Calculated properties

[GGA-PBEsol] Na₂ZnSiSe₄ (100) surface (I4̄), 6.7 Å film: E_vac − E_CBM = 3.44 eV
[HSE06 hybrid DFT] Sc₂Co₆B (Fm3̄m), neutral Sc vacancy defect, 36-atom cell, from the pure elements (remark: doubtful: it includes the strain energy of another functional's geometry): formation enthalpy = -7.60 eV
[HSE06 hybrid DFT] BaOsF₆ (112̄0) surface (R3̄), 7.5 Å film: E_vac − E_CBM = 4.36 eV
[DFT-LDA] KBiSSe (112̄0) surface (R3m), 10.4 Å film: computed lowest direct bandgap = 1.322 eV
[HSE06 hybrid DFT] BaPbCu₄O₄ (I4̄m2) (remark: doubtful: two programs disagree under PBEsol): c-axis length = 9.940 angstrom
[GGA-PBEsol] Cu₂BiO₄ (I4₁/a): volume per atom = 11.5 A^3/atom
[BLYP] L12 CrPt₃ (Pm3̄m), Ag atom occupying a Cr lattice site, 1 in 8 (remark: doubtful: it includes the strain energy of another functional's geometry): substitution energy E_sub = 1.15 eV
[GGA-PBEsol] Zr2RuPd (P4/mmm), Co substituting for Ru, 1 in 8: N(E) within ~0.4 eV of EF = 0.873 states/eV per atom, spin polarization near the Fermi level = 0.03 %, cell spin magnetic moment = 0.734 μB, maximum site-projected spin moment = 0.910 μB